DFT results

DFT (r2SCAN) predicts that Pd substituting for Al at the (211) twin boundary in θ-CuAl<sub>2</sub> (lowest-energy site, one solute atom per 0.74 nm²) has a shortest Pd–Al interatomic distance involving the solute of 2.53 angstrom, a shortest Pd–Cu interatomic distance involving the solute of 2.72 angstrom, a Bader charge of solute Pd of -1.72 e and a V<sub>Voronoi</sub> of the Pd solute of 15.4 Å^3.